Calculated properties

(100) orthorhombic As₂BaCaCd surface (space group #36), 6.6-Å-thick slab | HISS | ionization energy: 4.13 eV
monoclinic ordered Sn₀.₂₅Si₀.₂₅Ge₀.₅Se₂ (space group #5) | LDA | hole mass (harmonic mean over directions): 0.519 m_e
hexagonal Cu₄InMn (space group #186), neutral indium-on-copper antisite (In_Cu) (site 2 of 2), cell size N_atoms = 36 | GGA-PBEsol | density of states within about 0.4 eV of the Fermi level: 0.419 states/eV per atom | spin polarisation near the Fermi level: -27.38 % | net spin moment of the cell: 25.32 μB | largest spin moment on one atom: 3.938 μB
(100) tetragonal Fe₄NiPt₄ surface (space group #139), 8.1-Å-thick slab | HSE06 (remark: doubtful: it includes the strain energy of another functional's geometry) | surface energy: 2.13 J/m2